formula & symmetry & case & functional & result \\
\hline
(11-20) Ra$_{2}$AsI surface & R-3m & 9.8 Å thick layer & HSE06 & electron affinity 1.95 eV \\
RbTlS & P3m1 & - & BLYP+D3 & calculated lowest direct band-gap energy E$_{dir}$ 1.675 eV \\
CaTi2O4-type magnesium aluminate & - & phosphorus-on-oxygen substitution (next to 2 Al and 2 Mg), on 1 of 40 sublattice sites & vdW-DF-cx & net magnetic moment of the simulation cell (spin only) 1 μB; maximum local spin moment 0.345 μB \\
Ca2Au3InAl2Ga2 & I212121 & - & r2SCAN & ΔH$_{f}$ -0.59 eV atom⁻¹ \\
In$_{2}$B$_{2}$As$_{3}$Sb & Cm & - & EV93 & electronic DOS in a window of about ±0.2 eV centered on the Fermi energy 0.111 states/eV per atom \\
CaIr$_{2}$SiGe & P4/nmm & neutral germanium-on-silicon antisite, periodic cell with 30 atoms & HSE06 & electronic DOS in a window of about ±0.4 eV centered on the Fermi energy 0.344 states/eV per atom \\
Al$_{2}$Te$_{2}$ClI & P1 & - & HSE06+D3 & CBM effective mass 0.37 m₀ \\
YLuS3 & Cmcm & - & LDA & V/N 20.6 A^3/atom \\